Simulation summary

HfPdCu [I4mm, tetragonal] by RPA@r2SCAN -> energy of formation -0.55 eV/atom
NbAg3 [P4/nmm] by HSE06 -> energy of formation 0.17 eV/atom
Mg₄Au₃Ga [P4/mmm, tetragonal] by HSE06 -> energy of formation -0.46 eV/atom
NbSi2 [Cmcm] by r2SCAN+D3(BJ) -> energy of formation -0.45 eV/atom; vs expt.: NbSi2 (P6222): formation enthalpy = -138.2 kJ/mol
In2HfN2 [R-3m] by r2SCAN+D3(BJ) (remark: doubtful) -> energy of formation -0.74 eV/atom
Ca₂SnP₂ [Cmc2₁, orthorhombic] by mBEEF -> energy of formation -0.86 eV/atom
Rb2Au6SiGe [R3m] by r2SCAN+SOC -> energy of formation -0.25 eV/atom
SrZn2InGa [I4mm] by r2SCAN -> energy of formation -0.37 eV/atom
CaAgCu₄ [F4̄3m, cubic] by vdW-DF3-opt2 -> energy of formation -0.15 eV/atom
Ba₄SiGe₃O₁₂ [P1, triclinic] by r2SCAN -> energy of formation -2.67 eV/atom
ScMn₂Si₂ [I4/mmm, tetragonal] by mBEEF (remark: doubtful) -> energy of formation -0.50 eV/atom
Mg₂NiAg [Fm3̄m, cubic] by r2SCAN+rVV10 -> energy of formation -0.08 eV/atom